{"compound": "Ru3RhAl4", "space_group": "I4/mmm", "system": "neutral Al-on-Ru antisite (site 1 of 2), 40-atom cell", "method": "hybrid DFT (HSE06)", "near-Fermi-level density of states (DOS, window half-width ≈ 0.4 eV) [states/eV per atom]": 0.321}
{"compound": "Fe6AlSn", "space_group": "P4/mmm", "system": "neutral B interstitial, 32-atom cell", "method": "DFT (r2SCAN)", "near-Fermi-level density of states (DOS, window half-width ≈ 0.4 eV) [states/eV per atom]": 0.679, "spin polarization P close to the Fermi level [%]": -46.92, "total magnetic moment per cell [μ_B]": 54.37, "max. atomic spin moment ms [μ_B]": 2.698}